First-principles data

Compound & Space group & System & Method & Remark & Energy of formation [eV] \\
\hline
BeO & P42/mnm & neutral O vacancy, 32-atom cell, O-rich & r2SCAN+rVV10 & doubtful: it includes the strain energy of another functional's geometry & 8.0 \\
tausonite (SrTiO$_{3}$) & - & neutral V$_{\mathrm{Ti}}$, 40 atoms per supercell, pure elements as reference & SevenNet-l3i5+D3(BJ) (machine-learned potential) & - & 14.8 \\
ordered W$_{0.5}$Mo$_{0.5}$Se$_{2}$ & P$\bar{6}$m2, #187 & neutral V$_{\mathrm{Se}}$ (next to 3 Mo), 24 atoms per supercell, pure elements as reference & LDA & doubtful: it includes the strain energy of another functional's geometry & 3.5 \\
β-tin Si & - & neutral H$_{\mathrm{i}}$, 32 atoms per supercell, pure elements as reference & GGA-PBEsol & - & 0.7 \\
NbWSe$_{4}$ & P$\bar{6}$m2, #187 & neutral Cu$_{\mathrm{i}}$, referenced to the elemental phases, 24 atoms per supercell, biaxial ε$_{∥}$ = -2.4% in (0001) & PBE+D3(BJ) & - & 0.6 \\
ordered PbTe$_{0.5}$S$_{0.5}$ & R$\bar{3}$m, #166 & neutral O$_{\mathrm{i}}$, 28 atoms per supercell, pure elements as reference & MACE-MPA-0 (machine-learned potential) & - & -0.7 \\
TiNbC & P3m1 & neutral N interstitial, 27-atom cell, from the pure elements & r²SCAN & - & -3.8 \\
MgTaNbO$_{6}$ & P$\bar{4}$2$_{1}$m, #113 & neutral Ta$_{\mathrm{Mg}}$, 36 atoms per supercell, pure elements as reference & MACE-MPA-0 (machine-learned potential) & - & 0.9 \\